First-principles data

Task: estimate the PBEsol ΔSCF on r2SCAN+rVV10 geometries result for a surface Ru atom (bonded to 9 Ru, and to W of the adsorbate; level with the adsorbate-free surface's top heavy atom) beside the adsorbed product of the step W(CO)6 → W(CO)5* + CO* on bare Ru(0001) slab (coverage 0.99 per nm²) (remark: its lab check passed, but had no case like this; the product may have lower forms).
Answer: core-level Ru 3d5/2 binding energy (from the Fermi level, calibrated to one measured line) 279.70 eV and core-level Ru 3d5/2 binding-energy shift (relative to the substrate's own line) -0.30 eV

Q: What does r2SCAN ΔSCF on r2SCAN+rVV10 geometries give for a Ru atom (bonded to 7 C, and to N and Si of the surface) of intact adsorbed RuCp2 on bare β-Si3N4(0001) (coverage 0.67 per nm²) (remark: its lab check passed, but had no case like this; the surface is metastable, as it has a lower form; partly dissociated, with a bond stretched by over 18%; its calibration, in a metal, may not carry over; less sure, as electrons probably drifted into a level that the hole pulls down; less sure for a transition metal in a compound)?
A: The core-level Ru 3d5/2 binding energy (from the vacuum level of the adsorbate-free surface, calibrated to one measured line) is 286.61 eV.